At the HSE06 level, LaZn4 (100) in Cmcm (thickness t = 6.2 Å) shows a calculated band gap of 0.00 eV. At the SCAN level, Al2Se2S in P1 (remark: doubtful: it includes the strain energy of another functional's geometry) shows an energy of mixing from Al2S3 and Al2Se3 in the Imm2 structure of 5.315 meV/atom. According to PBEsol, MnFe3Co2Ni4 in Pmm2 (remark: doubtful) has a Poisson's ratio (Hill average) of 0.268, a longitudinal speed of sound in a polycrystal of 6.319 km/s, a transverse speed of sound in a polycrystal of 3.559 km/s and an elastic Debye temperature of 537.0 K. At the PBEsol level, LaFeF6 (001) in Fm-3m (thickness t = 12.8 Å) shows a net moment of 0.62 μB per atom. At the r²SCAN level, VSi2O6 (001) in C2/c (thickness t = 10.0 Å) shows a density of states within about 0.2 eV of the Fermi level of 0.200 states/eV per atom, a spin polarisation near the Fermi level of 100 % and a largest spin moment on one atom of 1.312 μB. At the LDA level, a neutral Ni-on-Ge antisite (4-fold site) in Ba2Pt4NiGe3 in P-4m2 (30-atom cell) shows a density of states within about 0.4 eV of the Fermi level of 0.752 states/eV per atom. At the HSE06 level, the (110) surface of Hf2TaIr in P4/mmm (4.6 Å film) (remark: doubtful: it includes the strain energy of another functional's geometry) shows a surface energy of 1.84 J/m². At the PET-OMat-S (machine-learned potential) level, CoAl2TeO8 (010) in Cmmm (thickness t = 9.5 Å) shows a surface energy of 0.47 J/m².